We ran r2SCAN on SrBi3 (Pm-3m) and found that its formation enthalpy is -0.48 eV per atom.
We ran r2SCAN on MgHfCu4 (F-43m) and found that its formation enthalpy is -0.15 eV per atom.